DFT results

According to MACE-MPA-0 (machine-learned potential), the CdGeO3(001) surface [C2/c, no. 15] (7.9 Å thick film) has a surface energy of 0.96 J/m2.
According to rev-vdW-DF2, the Ti3Nb2(001) surface [I4/mmm, no. 139] (21.8 Å thick film) (remark: doubtful: it includes the strain energy of another functional's geometry) has a surface energy of 1.85 J/m2.
At the DFT-PBEsol level, the Hf5Ru4Zn(110) surface [P4/mmm, no. 123] (9.1 Å thick film) shows a surface energy of 2.33 J/m2.
According to DFT-PBEsol, the (010) surface of Sr2SbSnP [P21/m] (13.2 Å film) has a surface energy of 0.63 J/m2.
According to DFT-HSE06, the Hf2ZrN2(11-20) surface [R3m, no. 160] (11.2 Å thick film) (remark: doubtful: it includes the strain energy of another functional's geometry) has a surface energy of 2.35 J/m2.
According to PET-MAD-S 1.6 (machine-learned potential), the (110) surface of TaNb10 [C2/m] (9.6 Å film) has a surface energy of 2.57 J/m2.
At the DFT (LDA) level, the (110) surface of MgYPd2 [P4/mmm] (9.5 Å film) (remark: doubtful: it includes the strain energy of another functional's geometry) shows a surface energy of 1.18 J/m2.
At the DFT-HSE06 level, the Co6Cu(001) surface [C2/m, no. 12] (14.7 Å thick film) (remark: doubtful: it includes the strain energy of another functional's geometry) shows a surface energy of 2.03 J/m2.
At the DFT-HSE06 level, the Mn2Ag2AlS6(010) surface [C2/m, no. 12] (15.2 Å thick film) (remark: doubtful: it includes the strain energy of another functional's geometry) shows a surface energy of 0.29 J/m2.
At the DFT-r2SCAN level, the Sc5AsSe4(100) surface [Immm, no. 71] (3.8 Å thick film) (remark: doubtful: the cell's symmetry or starting geometry may have kept it from a lower structure) shows a surface energy of 0.95 J/m2.
According to DFT-r2SCAN, the Pb3SSeTe(100) surface [C2/m, no. 12] (13.0 Å thick film) has a surface energy of 0.27 J/m2.
According to DFT-HSE06, the Ag4Cu3(100) surface [I4mm, no. 107] (7.1 Å thick film) (remark: doubtful: it includes the strain energy of another functional's geometry) has a surface energy of 1.04 J/m2.